{"formula": "tetragonal TbB₂C₂", "sg": "P4/mbm, #127", "xc": "r2SCAN", "wavelength at the reflectance minimum [nm]": 440, "reflectance at the dip [%]": 20}
{"formula": "orthorhombic AlCoFeB₂", "sg": "Amm2, #38", "xc": "r2SCAN", "Re(ε) at 633 nm": 5.2, "absorptive part ε2 of the complex permittivity for 633 nm light": 15}
{"formula": "hexagonal Ga₃La₂Ge", "sg": "P-6m2, #187", "xc": "r2SCAN", "number of electrons in occupied 4p states per Ga atom": 2.2, "occupied Ga 4p band center relative to the Fermi level [eV]": -2.57, "number of electrons in occupied 4s states per Ge atom": 1.2, "occupied Ge 4s band center relative to the Fermi level [eV]": -9.14, "number of electrons in occupied 4p states per Ge atom": 2.8, "occupied Ge 4p band center relative to the Fermi level [eV]": -3.13}
{"formula": "Sn5PTe4", "sg": "Imm2", "xc": "r2SCAN+rVV10", "average QTAIM atomic volume of Sn [Å^3]": 25.1, "average QTAIM atomic volume of P [Å^3]": 28.3, "average QTAIM atomic volume of Te [Å^3]": 36.3}
{"formula": "orthorhombic MnCaN₂", "sg": "Pnma, #62", "xc": "r2SCAN", "resistivity × MFP, worst axis [×10⁻¹⁶ Ω m²]": 404}
{"formula": "hexagonal Cu₆SrSb₄", "sg": "P-6, #174", "xc": "r2SCAN", "Re(ε) at 633 nm": -2.7, "absorptive part ε2 of the complex permittivity for 633 nm light": 19}
{"formula": "tetragonal W₄NbTa₅", "sg": "P4/mmm, #123", "xc": "r2SCAN", "imaginary part of the dielectric constant due to interband transitions at 0.5 eV": 76, "imaginary part of the dielectric constant due to interband transitions at 0.75 eV": 26, "imaginary part of the dielectric constant due to interband transitions at 1 eV": 18, "imaginary part of the dielectric constant due to interband transitions at 1.25 eV": 17, "imaginary part of the dielectric constant due to interband transitions at 1.5 eV": 17, "imaginary part of the dielectric constant due to interband transitions at 2 eV": 15}
{"formula": "trigonal CrTeS", "sg": "P3m1, #156", "xc": "r2SCAN+rVV10", "average QTAIM atomic volume of Cr [Å^3]": 10.4, "average QTAIM atomic volume of Te [Å^3]": 31.3, "average QTAIM atomic volume of S [Å^3]": 24.4}